DFT results

1. amorphous InGaZnO4 of low density (4.75 g/cm³), Zn atom (bonded to 4 O; 3.09 Å from the defect) at interstitial H (charge +1; as a hydroxyl; nearest metals In at 2.6 Å, In at 2.6 Å, Zn at 2.8 Å, In at 2.8 Å and Zn at 3.0 Å): HSE06 on r2SCAN geometries (remark: such values missed their lab check; a learned potential made the glass) ⁶⁷Zn NMR quadrupolar coupling parameter C_Q -18.2 MHz
2. amorphous InGaZnO_x (In/Ga/Zn molar ratio 1/1/4), Zn atom (bonded to 4 O at 1.95 to 2.02 Å), non-defective cell, melt-quench realization 4: DFT-r2SCAN (remark: such values missed their lab check; a learned potential made the glass) ⁶⁷Zn NMR quadrupolar coupling parameter C_Q -19.5 MHz, quadrupolar asymmetry 0.76